DFT results

- Ir2Co5Ni3 intermetallic (P3m1, no. 156): PET-OMat-S (machine-learned potential) c44 79.61 GPa, ν_VRH 0.292, polycrystalline longitudinal sound velocity 5.332 km/s, aggregate shear-wave velocity V_S 2.887 km/s, elastic-constant Debye temperature T_D 420.5 K